compound; space group; case; functional; remark; result; expt.
Li2FeO3; Cmc21; -; r²SCAN+U; -; magnetic moment 0.00 μ_B/atom; -
Ti2FeCoSi; Cm; -; r²SCAN; -; formation enthalpy -0.49 eV per atom; -
chabazite-type aluminium phosphate; -; -; r²SCAN; -; "crystal density 1.48 g/cm³; E_compound − E_competing phases 22 meV atom⁻¹; cohesive energy 5.89 eV per atom"; AlPO4 (berlinite, P3121): density 2.56 g/cm³
V2Bi; I4/mmm; -; r²SCAN+rVV10; -; volume 20.1 Å3/atom; -
Ti4CdB6; P-6m2; -; r²SCAN; -; magnetic moment 0.00 μ_B/atom; -
Mg2Cd3S5; C2/m; -; the RPA on the volume (on r²SCAN's orbitals); -; V_0 (RPA) 18.99 Å3/atom; -
Ag2HfSiO5; Pna21; -; r²SCAN; -; volume 12.7 Å3/atom; -
LuCr2Ga4; I4/mmm; -; GGA-PBEsol; -; "G 77 GPa; tensile modulus 196 GPa"; -
ScPd2Ge; Fm-3m; -; r²SCAN; -; "G 13 GPa; tensile modulus 37 GPa"; -
GeTaO4; Cc; -; r²SCAN; -; "crystal density 7.50 g/cm³; E_compound − E_competing phases 53 meV atom⁻¹; cohesive energy 6.30 eV per atom"; -
V6Mo13N20; P-31m; -; r²SCAN; the magnetic order is undecided; magnetic moment 0.04 μ_B/atom; -
K2Mg2TeO6; C2/m; -; AFQMC on cohesion (against r²SCAN); -; auxiliary-field quantum Monte Carlo correction to the cohesive energy -0.04 eV per atom; -
Pb5Ti6SnO18; P4mm; -; r²SCAN+rVV10; -; magnetic moment 0.00 μ_B/atom; -
RhTi4N3; P63/mmc; -; GGA-PBEsol; -; magnetic moment 0.00 μ_B/atom; -
strontium nitride (Sr3N2); R-3c; -; HSE; -; calculated E_g (direct) 1.14 eV; -
CrSn2O6; P21/c; -; r²SCAN+U+rVV10; -; volume 11.1 Å3/atom; -
Ag4P3; P-1; -; r²SCAN+rVV10; -; magnetic moment 0.00 μ_B/atom; -
SrYSnSb3; P-3m1; -; r²SCAN+rVV10; -; magnetic moment 0.00 μ_B/atom; -
Fe2Ga3Al5; R-3m; -; r²SCAN; -; volume 17.2 Å3/atom; -
SnIrTeSe6; P312; -; r²SCAN+rVV10; -; "crystal density 6.78 g/cm³; E_compound − E_competing phases 241 meV atom⁻¹; cohesive energy 3.37 eV per atom; DOS at the Fermi level 0.76 per eV per atom"; -
SrMn(CO3)2; R-3c; -; r²SCAN+U; -; "largest atom-resolved magnetic moment 4.29 μ_B; magnetization 0.00 T; energy of the lowest non-ferromagnetic order relative to the ferromagnetic state -4 meV per magnetic atom"; -
BiTi2O6; C2/c; -; r²SCAN+rVV10; -; formation enthalpy -2.63 eV per atom; -
Cr2TiNb16VO14; P4/mmm; double counting: following, bands: pbesol, kelvin: 600; PBEsol+DMFT at 600 K; -; minimum of the magnetic-ion character at the VBM and at the CBM (DMFT, 0 if gapless or if the gap is set by a wide band) 0.00 %; -
LaCoThS5; Cc; -; r²SCAN+rVV10; -; volume 21.5 Å3/atom; -